Simulation summary

Crystal; Symmetry; System; Theory; Remark; Result
SrPd2P2; I4/mmm; (100) surface, 8.4 Å thick layer; DFT (LDA); doubtful; electronic density of states near the Fermi level (within about 0.2 eV) 0.420 states/eV per atom
alpha-LaC2; -; (110) surface, 11.0 Å thick layer; DFT-r2SCAN; -; electronic density of states near the Fermi level (within about 0.2 eV) 0.362 states/eV per atom
VAsBr; P3m1; -; MS2; -; "electronic density of states near the Fermi level (within about 0.2 eV) 0.357 states/eV per atom; mean Fermi velocity ⟨vF⟩ 1.431 10⁵ m/s; spin polarization ratio near the Fermi energy 64.24 %; maximum atom-resolved spin moment 1.041 Bohr magnetons"
Ti; Fm-3m; (001) surface, 12.3 Å film; DFT-PBEsol; -; electronic density of states near the Fermi level (within about 0.2 eV) 2.085 states/eV per atom
WNi; P4/mmm; (110) surface, 5.6 Å thick layer; DFT-PBEsol; -; electronic density of states near the Fermi level (within about 0.2 eV) 1.174 states/eV per atom
Mo; Im-3m; -; WC; -; "electronic density of states near the Fermi level (within about 0.2 eV) 0.640 states/eV per atom; mean Fermi velocity ⟨vF⟩ 7.741 10⁵ m/s"
FeAl; Pm-3m; (110) surface, 6.1 Å film; optB86b-vdW; -; "electronic density of states near the Fermi level (within about 0.2 eV) 1.309 states/eV per atom; spin polarization ratio near the Fermi energy -69.82 %; maximum atom-resolved spin moment 1.822 Bohr magnetons"
YTaC2; R-3m; -; DFT-PBE; -; electronic density of states near the Fermi level (within about 0.2 eV) 0.167 states/eV per atom